Calculated properties

[r2SCAN+rVV10] tetragonal Sr3Co2O4Cl2 (I4/mmm), (1 0 1) surface plane, d_slab = 7.6 Å (remark: doubtful: it includes the strain energy of another functional's geometry): surface energy γ = 0.98 J/m²
[r2SCAN] rhombohedral KGdTe2 (R-3m), V_Gd⁰ center, 28-atom supercell: total spin moment per cell = 39 μ_B, maximum atom-resolved spin moment = 6.788 μ_B
[PBEsol] cubic Fe2Al3Si (Fd-3m), Pt_Fe center, on 1 of 8 sublattice sites: average DOS within approximately ±0.4 eV of the Fermi level = 0.568 states/eV per atom, spin polarization P close to the Fermi level = -0.72 %, total spin moment per cell = 0.250 μ_B, maximum atom-resolved spin moment = 0.044 μ_B
[r2SCAN] hexagonal MnCrIr6 (P-6m2): net spin moment = 0.39 μB/atom
[PBEsol] monoclinic InFeTa2O8 (Cm) (remark: doubtful: two programs disagree under PBEsol): reflectivity at 589 nm = 22.29 %, RI at 589 nm = 2.763, k (589 nm) = 0.246, k (193 nm) = 1.340
[PBEsol] MoVS4, Vac_S⁰ center (next to 1 Mo and 2 V) in a sheet, pure-element reservoirs, 36-atom supercell: ΔEf = 1.98 eV
[HSE06] tetragonal Ti3Au5 (P4/mmm), (1 1 0) surface plane, d_slab = 4.8 Å: net spin moment = 0.66 μB/atom
[r2SCAN] monoclinic Ru2NiAgAl6 (C2), Zn_Al center (site 4 of 6), on 1 of 18 sublattice sites: a = 4.426 angstrom, b-axis length = 14.14 angstrom, c lattice constant = 4.428 angstrom, average of the 14 shortest interatomic distances from the doping site = 2.820 angstrom, relative change in volume per atom = 0.149 %
[r2SCAN] ScBiTe3, neutral Sc-on-Bi antisite in a sheet, 35-atom cell, from the pure elements: ΔEf = -2.95 eV
[optB88-vdW] scheelite-type CaMoO4 (I41/a), Ga substituting for Mo, 1 in 4: total spin moment per cell = 3 μ_B, maximum atom-resolved spin moment = 0.641 μ_B
[PET-OMAD-S (machine-learned potential)] tetragonal TiCu6GeSe8 (I-4m2), V_Se⁰ center (next to 3 Cu and 1 Ti), pure-element reservoirs, 32-atom supercell: ΔEf = 2.14 eV
[r2SCAN] triclinic Ag4In4Se5S3 (P1): cell volume per atom = 26.7 A^3/atom